DFT results

a wurtzite-structured Zn0.67Mg0.33O(0001) thin film with zirconium-terminated ZrB2(0001) top and bottom electrodes shorted together (8 cation planes thick, ordered alloy with zigzag chains of the rarer cation, AlB2-type ZrB2 strained to fit the film, single domain, planes counted from the interface that the polarization points away from) was studied in r²SCAN+rVV10 (remark: not checked against measurements; an interface reacted), where its Bader charge averaged over the cations in cation plane 7 equals 0.94 e and its Bader charge averaged over the cations in cation plane 8 equals 0.52 e.